KNbO2F2 [P21/m] | r2SCAN meta-GGA | me* along b: 0.44 m_e | electron mass parallel to the a-axis: 15 m_e
Cs2NdTbTe4 [P-3m1] | r²SCAN+rVV10 | electron eff. mass (ab plane): 0.43 m_e | effective electron mass in the c direction: 0.80 m_e
Mg2SnCl6 [P-31m] | r²SCAN+rVV10 | electron eff. mass (ab plane): 1.4 m_e | effective electron mass in the c direction: 0.69 m_e
In2Si2O7 [C2/m] | r2SCAN meta-GGA | me* along b: 0.37 m_e | conduction-band effective mass 16° off the bc-plane normal: 0.37 m_e | effective electron mass at 16° to the c direction: 0.43 m_e
SrCuAlTe3 [P2_1/m] | r²SCAN+rVV10 | me* along b: 0.25 m_e | electron effective mass in a direction tilted 15 degrees from the a axis: 0.70 m_e | electron effective mass at 15° from the normal to the ab plane: 1.5 m_e
Ba2Cu2SeSF2 [P4mm] | r2SCAN meta-GGA | electron eff. mass (ab plane): 0.35 m_e | effective electron mass in the c direction: 1.5 m_e
CuZnF4 [I-4] | r2SCAN meta-GGA | electron eff. mass (ab plane): 42 m_e
Rb2GaF5 [P4/mmm] | r2SCAN meta-GGA | electron eff. mass (ab plane): 0.57 m_e | effective electron mass in the c direction: 0.59 m_e
CsGaPu2Cl8 [P2/m] | r²SCAN+rVV10 | effective electron mass in the c direction: 9.7 m_e | me* along b: 13 m_e
C10H10N4PtS4 [P-1] | r²SCAN+rVV10 | effective mass of electrons at an angle of 13° to [1−10]: 3.8 m_e | conduction-band effective mass 26° off the bc-plane normal: 6.5 m_e | electron effective mass at 4° from the normal to the ab plane: 22 m_e
Sr2ZnNpS5 [Cmc2_1] | r2SCAN meta-GGA | electron mass parallel to the a-axis: 4.3 m_e
Tl2InGaSe4 [I-4] | r²SCAN+rVV10 | electron eff. mass (ab plane): 0.51 m_e | effective electron mass in the c direction: 0.80 m_e
NaLi2TlBr6 [R3] | r²SCAN+rVV10 | electron eff. mass (ab plane): 0.85 m_e | effective electron mass in the c direction: 1.1 m_e
C12H8CoN4O2 [P2_1/c] | r²SCAN+rVV10 | effective mass of electrons at an angle of 2° to [101]: 2.6 m_e | me* along b: 3.5 m_e | electron effective mass in a direction tilted 22 degrees from the a axis: 8.6 m_e
ordered BaSe0.2S0.8 [Immm] | r²SCAN+rVV10 | me* along b: 0.43 m_e | electron mass parallel to the a-axis: 0.45 m_e | effective electron mass in the c direction: 0.47 m_e
NaEuCr2O8 [I-4] | r2SCAN meta-GGA | electron eff. mass (ab plane): 38 m_e